DFT results

formula	space group	method	remark	ΔEf [eV per atom]
tetragonal GaRhLa2	P4/mmm	r²SCAN	-	-0.62
In3P2As	C222	PBEsol	-	-0.20
ScAg2Zn	Fm-3m	r2SCAN+D3(BJ)-ATM+SOC	-	-0.22
orthorhombic RuTaN2	Pmm2	MACE-MPA-0 (machine-learned potential)	doubtful: it relaxed to a cell whose proportions differ from the given one's by over 8%	-0.35